{"compound": "NdIrSi", "space_group": "P213", "system": "(100) surface, ending in Ir over Nd", "method": "DFT (r2SCAN)", "tensile surface stress averaged over directions [N/m]": 0.7}
{"compound": "InF", "space_group": "P4/nmm", "system": "(100) slab, a half-occupied layer of InF termination above InF", "method": "r2SCAN+rVV10", "tensile surface stress averaged over directions [N/m]": 0.2}
{"compound": "BaYPt2Zn2", "space_group": "P-3m1", "system": "(10-11) surface, ending in half a plane of Y over Pt", "method": "DFT (r2SCAN)", "tensile surface stress averaged over directions [N/m]": 0.3}
{"compound": "CoLaSi", "space_group": "P4/nmm", "system": "(001) slab, La termination above Si", "method": "r2SCAN+rVV10", "tensile surface stress averaged over directions [N/m]": 1.0}
{"compound": "Ni2CaGe2", "space_group": "I4/mmm", "system": "(101) slab, a half-occupied layer of Ca termination above Ni", "method": "DFT (r2SCAN)", "tensile surface stress averaged over directions [N/m]": 0.5}
{"compound": "VZrO4", "space_group": "I4_1/a", "system": "(112) slab, O termination above 2 O", "method": "r2SCAN+U", "tensile surface stress averaged over directions [N/m]": 1.0}
{"compound": "Al6Zr10O", "space_group": "P-31m", "system": "(0001) slab, a half-occupied layer of Zr termination above Zr3Al3", "method": "DFT (r2SCAN)", "tensile surface stress averaged over directions [N/m]": 2.1}
{"compound": "ordered Hf0.5Ti0.5O2", "space_group": "Cmmm", "system": "(100) slab, O termination above HfTiO2", "method": "DFT (r2SCAN)", "tensile surface stress averaged over directions [N/m]": 1.5}
{"compound": "Th2N2Te", "space_group": "I4/mmm", "system": "(101) slab, Th termination above N", "method": "DFT (r2SCAN)", "tensile surface stress averaged over directions [N/m]": 0.8}
{"compound": "Cd2HgO3", "space_group": "Imm2", "system": "(110) slab, a half-occupied layer of Hg termination above O", "method": "DFT (r2SCAN)", "tensile surface stress averaged over directions [N/m]": -0.5}
{"compound": "GaInNiF6", "space_group": "P312", "system": "(0001) slab, a half-occupied layer of In termination above 3 F", "method": "r2SCAN+U", "tensile surface stress averaged over directions [N/m]": 0.2}
{"compound": "Al2Mg9Sr", "space_group": "I4_1/amd", "system": "(100) slab, a half-occupied layer of SrMgAl termination above 2 Mg", "method": "DFT (r2SCAN)", "tensile surface stress averaged over directions [N/m]": 0.5}
{"compound": "Ni2WC8N8", "space_group": "I4/mcm", "system": "(101) slab, C termination above C (out of CN), N (out of CN) and N", "method": "DFT (r2SCAN)", "tensile surface stress averaged over directions [N/m]": -0.1}
{"compound": "Sn13Ni4Ca7", "space_group": "P4/m", "system": "(100) slab, a half-occupied layer of Ca termination above Sn", "method": "DFT (r2SCAN)", "tensile surface stress averaged over directions [N/m]": 1.2}
{"compound": "Pd4Y5Si6", "space_group": "Immm", "system": "(001) slab, Y termination above 2 Pd", "method": "DFT (r2SCAN)", "tensile surface stress averaged over directions [N/m]": 2.4}
{"compound": "Ca4N2S", "space_group": "Cmcm", "system": "(130) slab, CaS termination above 2 Ca", "method": "DFT (r2SCAN)", "tensile surface stress averaged over directions [N/m]": 1.3}
{"compound": "tetragonal GeP", "system": "(110) slab, GeP termination above GeP", "method": "DFT (r2SCAN)", "tensile surface stress averaged over directions [N/m]": 0.5}
{"compound": "high-temperature V3O5", "system": "(10-1) slab, a half-occupied layer of O termination above O and V", "method": "DFT (r2SCAN)", "tensile surface stress averaged over directions [N/m]": -0.5}
{"compound": "Tm2MgGe2", "space_group": "P4/mbm", "system": "(110) surface, ending in half a plane of Mg over Tm", "method": "DFT (r2SCAN)", "tensile surface stress averaged over directions [N/m]": 1.0}
{"compound": "CoZr4P", "space_group": "P4/mcc", "system": "(101) slab, 2 Zr termination above CoP", "method": "DFT (r2SCAN)", "tensile surface stress averaged over directions [N/m]": 1.8}
{"compound": "C40 TaSi2", "space_group": "P6422", "system": "(0001) surface, ending in TaSi2 over TaSi2", "method": "DFT (r2SCAN)", "tensile surface stress averaged over directions [N/m]": 4.0}
{"compound": "LaRhSn2", "space_group": "Cmcm", "system": "(010) surface, ending in Sn over La", "method": "DFT (r2SCAN)", "tensile surface stress averaged over directions [N/m]": 0.3}
{"compound": "AlTi3O", "space_group": "Cmcm", "system": "(130) slab, Al termination above 3 Ti", "method": "DFT (r2SCAN)", "tensile surface stress averaged over directions [N/m]": 2.2}
{"compound": "Pd4Y3", "space_group": "R-3", "system": "(14-50) slab, YPd termination above YPd2", "method": "DFT (r2SCAN)", "tensile surface stress averaged over directions [N/m]": 1.6}
{"compound": "Zr6C3N2", "space_group": "C2/m", "system": "(10-1) slab, Zr termination above Zr4C3N2", "method": "DFT (r2SCAN)", "tensile surface stress averaged over directions [N/m]": 3.0}
{"compound": "Zr5Si2Te", "space_group": "I4/mcm", "system": "(101) slab, a half-occupied layer of Zr termination above Zr and Si", "method": "DFT (r2SCAN)", "tensile surface stress averaged over directions [N/m]": 1.2}
{"compound": "B2 CoGa", "space_group": "Pm-3m", "system": "(100) surface, ending in half a plane of Ga over Co", "method": "DFT (r2SCAN)", "tensile surface stress averaged over directions [N/m]": 2.0}
{"compound": "SnMnSb2O8", "space_group": "Cmmm", "system": "(001) slab, a half-occupied layer of MnO2 termination above SbO2", "method": "DFT (r2SCAN)", "tensile surface stress averaged over directions [N/m]": 0.3}
{"compound": "Cr2Nb2C3", "space_group": "C2/m", "system": "(001) slab, Cr termination above C", "method": "DFT (r2SCAN)", "tensile surface stress averaged over directions [N/m]": 1.1}
{"compound": "Rh4LaSr", "space_group": "F-43m", "system": "(110) slab, a half-occupied layer of Rh termination above SrLaRh2", "method": "DFT (r2SCAN)", "tensile surface stress averaged over directions [N/m]": 1.2}
{"compound": "In4CdP4S", "space_group": "R3m", "system": "(11-20) slab, In4CdP4S termination above In4CdP4S", "method": "r2SCAN+rVV10", "tensile surface stress averaged over directions [N/m]": 0.4}
{"compound": "Mg2BaSb2", "space_group": "I4/mmm", "system": "(001) slab, a half-occupied layer of Ba termination above Sb", "method": "r2SCAN+rVV10", "tensile surface stress averaged over directions [N/m]": -0.8}